First-principles data

1. edge-site Si(OH)2-Si bond of a Si10 cluster model of H-terminated Si(100), oxidized in water by a H2O2 + HF mixture, multi-step oxidation pathway, 3 extra explicit waters, 1 mol L⁻¹ pre-associated etchant: PBE0-D3(BJ)/SMD//B3LYP-D4 (remark: this method missed its lab check) Gibbs free energy of association of the separated reactants into the reactant complex at 25 °C 3.7 kJ mol⁻¹, Gibbs free energy of the intermediate (adduct) relative to the separated reactants at 25 °C 65.2 kJ mol⁻¹, G_rel of TS2 (Si–O formation, Si–Si and O–O scission, 2 × H transfer, 25 °C, zero at isolated reactants) 71.7 kJ mol⁻¹, G_rel of the product complex (25 °C, reference: infinitely separated reactants) -490.0 kJ mol⁻¹
2. aqueous cleavage of the Si-As bond of SiH2(OH)-AsH2 (a cluster model of arsenic-doped silicon) by HF with H3O⁺, associative mechanism, 3 additional explicit waters, preformed etchant complex at 1 mol/L: ωB97M-V/C-PCM//B3LYP-D4 (remark: this method missed its lab check) Gibbs free energy of association of the separated reactants into the reactant complex at 25 °C 23.6 kJ mol⁻¹, G(TS1) − ΣG(isolated reactants) at 25 °C (Si–F bond formation and 3 H transfers) 60.1 kJ mol⁻¹, G_rel of the 1st intermediate (adduct, T = 25 °C, referenced to separated reactants) 16.7 kJ mol⁻¹, ΔG of TS2 vs. separated reactants (H transfer, 25 °C) 53.1 kJ mol⁻¹, G(INT2, adduct) − G(separated reactants) at 25 °C 29.7 kJ mol⁻¹, free energy of adduct intermediate IM3 with respect to the isolated reactants at 25 °C 43.7 kJ mol⁻¹
3. the aqueous cleavage of the Si-O bond of Si(OSiH3)3-OSiH3 (a cluster model of SiO2) by F⁻ with NH4⁺, 3 further explicit waters, etchant at 1 mol/L, its parts already together, associative path: r2SCAN-D4/SMD//B3LYP-D4 (remark: this method missed its lab check) Gibbs free energy of association of the separated reactants into the reactant complex at 25 °C 37.0 kJ mol⁻¹, Gibbs energy of activation Δ‡G for TS1 measured from the isolated reactants (formation of the Si-F bond, 25 °C) 43.9 kJ mol⁻¹, Gibbs free energy of the intermediate (adduct) relative to the separated reactants at 25 °C 29.4 kJ mol⁻¹, G(TS2) − G(separated reactants) for the Si–O bond-breaking step at 25 °C 75.1 kJ mol⁻¹, G_rel of the product complex (25 °C, reference: infinitely separated reactants) 37.7 kJ mol⁻¹
4. scission of the In-O linkage in In(OH)2(H2O)-OSn(OH)3, a cluster model for an oxide containing In, Ga, Zn or Sn such as IGZO or ITO, by H3PO4 in water, extra explicit waters: 3, etchant: 1 M, path: new group binds to the metal first: r2SCAN-D4/SMD//B3LYP-D4 (remark: this method missed its lab check; includes the metal's uptake of water; the metal may hold too few waters; forms with a further bridge, which can be much lower, were left out) Gibbs free energy of association of the separated reactants into the reactant complex at 25 °C -122.1 kJ mol⁻¹, Gibbs energy of activation Δ‡G for TS1 measured from the isolated reactants (formation of the In-O bond, 25 °C) -119.5 kJ mol⁻¹, G_rel of the product complex (25 °C, reference: infinitely separated reactants) -126.4 kJ mol⁻¹
5. reaction in which H2O2 in water oxidizes the germanium–silicon bond of the SiGe model cluster Ge(OH)F2-SiH3, explicit solvation by 3 extra waters, 1 molar etchant, oxidation in more than one elementary step: r2SCAN-D4/SMD//B3LYP-D4 (remark: this method missed its lab check) Gibbs free energy of association of the separated reactants into the reactant complex at 25 °C 13.6 kJ mol⁻¹, Gibbs energy of the first intermediate relative to the separated reactants (with the bond broken and nothing in its place, 25 °C) -29.1 kJ/mol, free energy of INT2 (bond broken, no replacement group bound) with respect to the isolated reactants at 25 °C -36.2 kJ mol⁻¹, Gibbs energy of the third transition state relative to the separated reactants (Si-O forms, Si-O breaks and 2 H transfers, 25 °C) 14.3 kJ/mol, Gibbs energy of the third intermediate relative to the separated reactants, with the bond broken and nothing in its place, 25 °C -36.1 kJ mol⁻¹, relative Gibbs energy of TS4 (2 H transfers, 25 °C, separated reactants taken as zero) -38.2 kJ mol⁻¹
6. the aqueous cleavage of the In-N bond of InF2(H2O)-NHIn(OH)2(H2O) (a cluster model of InN) by H3PO4, 3 further explicit waters, etchant at 1 mol/L, a path on which the metal first binds the new group: PBE0-D3(BJ)/SMD//B3LYP-D4 (remark: this method missed its lab check; includes the metal's uptake of water; the metal may hold too few waters; forms with a further bridge, which can be much lower, were left out) Gibbs free energy of association of the separated reactants into the reactant complex at 25 °C -80.9 kJ mol⁻¹, Gibbs energy of activation Δ‡G for TS1 measured from the isolated reactants (formation of the In-O bond, 25 °C) -64.1 kJ mol⁻¹, ΔG(separated reactants → intermediate) at 25 °C, with the bond still intact and a new ligand other than water on the metal -87.9 kJ mol⁻¹, free energy of the second transition state (In–N bond breaking and hydrogen transfer) with respect to the isolated reactants at 25 °C -18.8 kJ mol⁻¹, G_rel of the product complex (25 °C, reference: infinitely separated reactants) -110.3 kJ mol⁻¹
7. HF-mediated Ge–O cleavage of Ge(OH)3-OSiH3 in water (cluster model for the oxide of SiGe), 2 added explicit waters, c(etchant) = 1 mol/L, along the associative path: LC-ωPBE-D3(BJ)/SMD//B3LYP-D4 (remark: this method missed its lab check) Gibbs free energy of association of the separated reactants into the reactant complex at 25 °C 27.3 kJ mol⁻¹, ΔG at 25 °C from the separated reactants to the first transition state (Ge–F bond formation with hydrogen transfer) 41.1 kJ mol⁻¹, G_rel of the 1st intermediate (adduct, T = 25 °C, referenced to separated reactants) 34.4 kJ mol⁻¹, G(INT2, adduct) − G(separated reactants) at 25 °C 28.4 kJ mol⁻¹, Gibbs free energy of TS3 (Ge-O bond cleavage) relative to the separated reactants at 25 °C 34.8 kJ mol⁻¹, G_rel of the product complex (25 °C, reference: infinitely separated reactants) 28.7 kJ mol⁻¹
8. H3O⁺-promoted hydrolysis of the Ge–O bond of the SiGe oxide model cluster Ge(OH)3-OSiH3 in water, 6 added explicit waters, c(etchant) = 1 mol/L, along the associative path: ωB97M-V/C-PCM//B3LYP-D4 (remark: this method missed its lab check; probably too high, as the hydronium must stay beside the bond) Gibbs free energy of association of the separated reactants into the reactant complex at 25 °C 24.5 kJ mol⁻¹, Gibbs energy of activation Δ‡G for TS1 measured from the isolated reactants (formation of the Ge-O bond, 25 °C) 39.7 kJ mol⁻¹, G_rel of the 1st intermediate (adduct, T = 25 °C, referenced to separated reactants) 46.0 kJ mol⁻¹, G(INT2, adduct) − G(separated reactants) at 25 °C 44.0 kJ mol⁻¹, G(TS3) − G(separated reactants) at 25 °C for Ge–O bond breaking with 2 H transfers 49.3 kJ mol⁻¹, G_rel of the product complex (25 °C, reference: infinitely separated reactants) 34.7 kJ mol⁻¹
9. aqueous ScCl2(H2O)-NHSc(OH)2(H2O) + HF2⁻ reaction (Sc–N cleavage, ScN cluster model), extra explicit waters: 3, etchant: 1 M, path: new group binds to the metal first: LC-ωPBE-D3(BJ)/SMD//B3LYP-D4 (remark: this method missed its lab check; includes the metal's uptake of water; the metal may hold too few waters; forms with a further bridge, which can be much lower, were left out) Gibbs free energy of association of the separated reactants into the reactant complex at 25 °C -96.6 kJ mol⁻¹, Gibbs energy of activation Δ‡G for TS1 measured from the isolated reactants (formation of the Sc-F bond, 25 °C) -57.9 kJ mol⁻¹, relative free energy ΔG of IM1 at 25 °C (bond still intact, new ligand other than water at the metal centre, separated reactants taken as zero) -131.9 kJ mol⁻¹, Gibbs free energy of TS2 (Sc–F bond formation) relative to the separated reactants at 25 °C -93.3 kJ mol⁻¹, Gibbs energy of the 2nd intermediate with respect to the infinitely separated reactants at 25 °C (bond retained, new group other than water coordinated to the metal) -155.4 kJ mol⁻¹, G_rel of the product complex (25 °C, reference: infinitely separated reactants) -221.2 kJ mol⁻¹
10. aqueous cleavage of the Si-C bond of SiF3-CH=CH2 (a cluster model of a low-k film, as made or after a plasma) by water, model with 3 extra explicit waters, reacting associatively in pure water: PBE0-D3(BJ)/SMD//B3LYP-D4 (remark: this method missed its lab check) Gibbs free energy of association of the separated reactants into the reactant complex at 25 °C 31.1 kJ mol⁻¹, Gibbs energy of activation Δ‡G for TS1 measured from the isolated reactants (formation of the Si-O bond, 25 °C) 34.5 kJ mol⁻¹, G_rel of the 1st intermediate (adduct, T = 25 °C, referenced to separated reactants) 22.1 kJ mol⁻¹, ΔG of TS2 vs. separated reactants (H transfer, 25 °C) 20.2 kJ mol⁻¹, G(INT2, adduct) − G(separated reactants) at 25 °C 19.5 kJ mol⁻¹, Gibbs energy of the third transition state relative to the separated reactants (Si-O forms, Si-C breaks and 2 H transfers, 25 °C) 109.2 kJ/mol
11. Si–As bond cleavage in SiH2(OH)–AsH2 (cluster model of As-doped Si) by aqueous NH2O⁻, 3 added explicit waters, c(etchant) = 1 mol/L, along the associative path: LC-ωPBE-D3(BJ)/SMD//B3LYP-D4 (remark: this method missed its lab check) Gibbs free energy of association of the separated reactants into the reactant complex at 25 °C -15.8 kJ mol⁻¹, Gibbs energy of activation Δ‡G for TS1 measured from the isolated reactants (formation of the Si-O bond, 25 °C) 18.1 kJ mol⁻¹, G_rel of the 1st intermediate (adduct, T = 25 °C, referenced to separated reactants) -9.4 kJ mol⁻¹, Gibbs energy of the 2nd intermediate with respect to the infinitely separated reactants at 25 °C (bond ruptured, new group attached to the centre) -20.0 kJ mol⁻¹, relative Gibbs energy of the third transition state (hydrogen transfer, 25 °C, separated reactants = 0) -10.4 kJ mol⁻¹, G_rel of the product complex (25 °C, reference: infinitely separated reactants) -67.3 kJ mol⁻¹
12. aqueous cleavage of the Si-O bond of Si(CH3)2-O in the ring Si(CH3)2O(SiH2O)2 (a cluster model of a low-k organosilicate) by HF with H3O⁺, 1 M pre-complexed etchant, +3 explicit H2O, direct reaction, no adduct formed: ωB97M-V/SMD//B3LYP-D4 (remark: this method missed its lab check) Gibbs free energy of association of the separated reactants into the reactant complex at 25 °C 30.8 kJ mol⁻¹, ΔG‡ relative to separated reactants (Si–F forming, Si–O breaking, 3 H transfers, 25 °C) 83.9 kJ mol⁻¹, G_rel of the product complex (25 °C, reference: infinitely separated reactants) 0.4 kJ mol⁻¹
13. Sc–O bond cleavage in ScCl2(H2O)-OSc(OH)2(H2O) (a cluster model of Sc2O3) by H2O2 in aqueous solution with the reagent's O–O bond left intact, extra explicit waters: 3, etchant: 1 M, path: new group binds to the metal first: PBE0-D3(BJ)/SMD//B3LYP-D4 (remark: this method missed its lab check; includes the metal's uptake of water; the metal may hold too few waters; forms with a further bridge, which can be much lower, were left out) Gibbs free energy of association of the separated reactants into the reactant complex at 25 °C -64.9 kJ mol⁻¹, relative free energy ΔG of IM1 at 25 °C (bond still intact, new ligand other than water at the metal centre, separated reactants taken as zero) -79.1 kJ mol⁻¹, Gibbs energy of the 2nd intermediate with respect to the infinitely separated reactants at 25 °C (bond retained, new group other than water coordinated to the metal) -87.8 kJ mol⁻¹, Gibbs energy of the third transition state relative to the separated reactants (Sc-O forms, Sc-O breaks and H transfer, 25 °C) -44.1 kJ/mol, G_rel of the product complex (25 °C, reference: infinitely separated reactants) -72.9 kJ mol⁻¹
14. hydrolytic cleavage of the silicon–germanium bond of the SiGe model compound Si(OH)3-GeH3 by H3O⁺ in aqueous acid, 3 added explicit waters, c(etchant) = 1 mol/L, along the associative path: LC-ωPBE-D3(BJ)/SMD//B3LYP-D4 (remark: this method missed its lab check; probably too high, as the hydronium must stay beside the bond) Gibbs free energy of association of the separated reactants into the reactant complex at 25 °C 30.6 kJ mol⁻¹, Gibbs energy of activation Δ‡G for TS1 measured from the isolated reactants (formation of the Si-O bond, 25 °C) 84.4 kJ mol⁻¹, G_rel of the 1st intermediate (adduct, T = 25 °C, referenced to separated reactants) 82.5 kJ mol⁻¹, free energy of the second transition state (Si–Ge bond breaking and hydrogen transfer) with respect to the isolated reactants at 25 °C 141.4 kJ mol⁻¹, Gibbs energy of the 2nd intermediate with respect to the infinitely separated reactants at 25 °C (bond ruptured, new group attached to the centre) 127.9 kJ mol⁻¹, G_rel of the product complex (25 °C, reference: infinitely separated reactants) -43.4 kJ mol⁻¹
15. the aqueous cleavage of the Si-Si bond of Si(SiH3)F2-SiH3 (a cluster model of silicon) by water, 1 further explicit water, in pure water, direct path with no adduct: ωB97M-V/C-PCM//B3LYP-D4 (remark: this method missed its lab check) Gibbs free energy of association of the separated reactants into the reactant complex at 25 °C 16.5 kJ mol⁻¹, Gibbs free energy of the TS relative to separated reactants, Si-O formation with Si-Si cleavage and H transfer, at 25 °C 120.3 kJ mol⁻¹, G_rel of the product complex (25 °C, reference: infinitely separated reactants) -107.4 kJ mol⁻¹
16. aqueous cleavage of the Ge-Si bond of Ge(OH)-Si at a corner of a ten-atom cage cut from silicon and capped with H, as on a (111) face, with Si elsewhere (a cluster model of SiGe) by HF, direct reaction in 1 M etchant without forming an adduct, 3 extra explicit solvent waters: LC-ωPBE-D3(BJ)/SMD//B3LYP-D4 (remark: this method missed its lab check) Gibbs free energy of association of the separated reactants into the reactant complex at 25 °C 16.1 kJ mol⁻¹, ΔG‡ relative to separated reactants (Ge–F forming, Ge–Si breaking, 4 H transfers, 25 °C) 171.8 kJ mol⁻¹, G_rel of the product complex (25 °C, reference: infinitely separated reactants) 20.3 kJ mol⁻¹